Computed values

binary-encounter-Bethe (BEB) theory on G0W0 levels//ωB97X-D3(BJ) predicts that gaseous ZrMe3 (name: trimethylzirconium) (remark: not checked against measurements) has a total electron-impact ionization cross section at 8 eV of 0.299 Å², a total electron-impact ionization cross section at 10 eV of 0.862 Å², a total electron-impact ionization cross section at 12 eV of 2.07 Å², a total electron-impact ionization cross section at 15 eV of 4.24 Å², a total electron-impact ionization cross section at 20 eV of 8.06 Å² and a total electron-impact ionization cross section at 30 eV of 12.8 Å².
DFT (r2SCAN) predicts that In-doped Σ3 (112)[1-10] symmetric tilt grain boundary of fcc Rh (Γ = 1/0.71 atoms/nm²) (remark: not checked against measurements) has a free-surface segregation energy from a substitutional site in bulk Rh (negative if bound) (solute left where the cleavage finds it) of -0.92 eV.
DFT (r2SCAN) gives the recoil ejection of SiF(NH2) from the surface of rearranged amorphous Si3N4 with NH2 and NH, then modified by adding 3.4 HF per nm² (T = 0 K, supercell area 1.16 nm², outward normal recoil of the whole SiF(NH2) species, with its Si atom 2.02 Å deeper than the topmost atom and 2 Si–N bonds to the surface) (remark: not checked against measurements; a learned potential made the glass) a frozen-atom removal energy (to take neutral SiF(NH2) far away with every atom frozen) of 8.57 eV.
r²SCAN+rVV10 predicts that Ru(EtCp)2 adsorbed on bare GaN(10-10) (molecular adsorption, coverage 0.55 nm⁻²) (remark: partly dissociated, with a bond stretched by over 18%) has a shortest bond from adsorbate Ru to surface Ga of 2.52 Å, a shortest bond from adsorbate C to surface N of 1.48 Å, a largest change in Ru-C bond length on adsorption of 0.574 Å, a largest change in C-C bond length on adsorption of 0.093 Å and a largest change in C-H bond length on adsorption of 0.059 Å.